Simulation summary

Within rev-vdW-DF2, atomic N adsorbed on Cu(100), with half a layer of Cl in fourfold hollows (c(2×2)) (coverage of 0.99 nm⁻²) is found to have a shortest bond from adsorbate N to surface Cu of 1.90 Å.